According to PET-OMat-S (machine-learned potential), TaVC2 [Imm2, No. 44] has an elastic Debye temperature θD of 558.3 K. At the r2SCAN+D3(BJ) level, a sheet of AsSbSe2Te (two layers, turned 180°, Se over Te) (remark: doubtful) shows an EA of 4.78 eV. According to DFT (LDA), MoWTe2Se2 [P3m1, No. 156] (superlattice period 1 + 1) has a heat of formation of -0.40 eV per atom. At the PET-OMat-S (machine-learned potential) level, Al2SbAs [Pmc21, No. 26] (superlattice period 1 + 1) shows a compression modulus of 58 GPa. According to PBE+D3(BJ), an atomically thin sheet of GeSSe has a cell parameter a of 3.507 angstrom, a ⟨dNN⟩ of 2.479 angstrom and a thickness between the outermost atoms of 2.909 angstrom. According to DFT-PBEsol, MgCdZn2O4 [Pm, No. 6] (superlattice period 2 + 2) has a hole effective mass (harmonic mean over directions) of 0.567 m_e. At the Stillinger-Weber (force field) level, Zn3Cd3S2Se2Te2 [Pc] (2 + 2 superlattice) shows a compression modulus of 64 GPa. At the PBE0 level, Gd2LaYO6 [P3m1, No. 156] (superlattice period 1 + 1) shows a largest on-site spin moment of 6.845 μB. At the DFT-PBEsol level, ScAlB2N4 [P3m1] (1 + 1 superlattice) shows an electron effective mass of 1.13 m_e. According to HSE06@PBE, an atomically thin sheet of GaSe has a valence band maximum below the vacuum level of 6.33 eV. At the PBE+D3(BJ) level, an atomically thin sheet of ZrSeTe (bilayer, parallel stacking, Se over Zr) shows a DOS near EF (about ±0.2 eV) of 0.250 states/eV per atom and an interlayer binding energy of the bilayer of 0.402 J/m². According to PET-OMat-S (machine-learned potential), Ta2AsP [Imm2, No. 44] has a compression modulus of 190 GPa. At the MACE-MPA-0 (machine-learned potential) level, W2CrMoN4 [P-3m1, No. 164] (superlattice period 1 + 1) shows a volume per atom of 9.7 Å³ per atom. According to DFT-PBEsol, ZrWN2 [P-3m1, No. 164] (superlattice period 3 + 3) has a theoretical electronic band gap of 0.00 eV. According to MACE-MPA-0 (machine-learned potential), LaLuO3 [P3m1, No. 156] has a heat of formation of -3.62 eV per atom. At the PET-OMAD-S (machine-learned potential) level, Hf5Ti5Nb2 [Pc] (2 + 2 superlattice) shows a polycrystalline shear modulus in the Voigt-Reuss-Hill approximation of 21.43 GPa and a Hill-averaged Young's modulus of 59.93 GPa. At the DFT-PBEsol level, PtAu [Cmme, No. 67] (superlattice period 4 + 4) shows a volume per atom of 16.1 Å³ per atom. At the HSE06@PBE level, CdMg3Se2S2 [Pm, No. 6] (superlattice period 2 + 2) shows a theoretical electronic band gap of 2.92 eV. At the DFT (LDA) level, an atomically thin sheet of CdCl2 shows a theoretical electronic band gap of 3.94 eV. At the DFT (LDA) level, an atomically thin sheet of CdI2 (double layer, interlayer rotation 180°, I over a subsurface I site) shows a valence band maximum below the vacuum level of 6.31 eV. According to DFT-PBEsol, SnPbGe2P2As2 [Cm, No. 8] (superlattice period 1 + 1) has a DOS near EF (about ±0.4 eV) of 0.311 states/eV per atom. At the DFT-PBEsol level, CdGeN2 [P3m1] shows a cell parameter a of 3.275 angstrom, a c of 5.775 angstrom, a mass density of 6.594 g cm⁻³, a ⟨dNN⟩ of 1.924 angstrom and a mean Ge NN distance of 1.757 angstrom. According to MACE-MPA-0 (machine-learned potential), Y2TlInO2Se2 [Pmm2, No. 25] (superlattice period 2 + 2) has a heat of formation of -1.69 eV per atom. According to DFT (r2SCAN), HfTiTaNbN4 [P2, No. 3] (superlattice period 2 + 2) has a volume per atom of 10.7 Å³ per atom. According to MACE-MPA-0 (machine-learned potential), PdPtGeSi [Pc, No. 7] (superlattice period 2 + 2) has a heat of formation of -0.53 eV per atom. According to DFT-PBE, rocksalt CsBr (remark: doubtful) has a hole effective mass (harmonic mean over directions) of 1.667 m_e. According to DFT-PBEsol, Mg3Zn3S4Se2 [R3, No. 146] (superlattice period 2 + 2) has a heat of formation of -1.03 eV per atom. At the DFT-PBE level, TaMo2 [Fmmm, No. 69] (remark: doubtful: it includes the strain energy of another functional's geometry) shows a heat of formation of -0.08 eV per atom. At the PBE0@PBE level, an atomically thin sheet of Bi2Se2Te (bilayer, parallel stacking, Se over Te) shows an EA of 4.36 eV. At the DFT-PBE level, HfGeZr2O8 [P1, No. 1] (superlattice period 2 + 2) shows a mass density of 6.758 g cm⁻³, a ⟨dNN⟩ of 1.968 angstrom, a cell parameter a of 5.065 angstrom, a length of lattice vector b of 5.078 angstrom, a c of 10.82 angstrom and an average nearest-neighbor distance around Hf (CN = 7) of 2.172 angstrom. At the MS2 level, Cu2OS [P-4m2] (remark: doubtful: it includes the strain energy of another functional's geometry) shows a heat of formation of -0.23 eV per atom. According to DFT-PBE, TiMoSi2 [P-6m2] has a DOS near EF (about ±0.4 eV) of 0.584 states/eV per atom.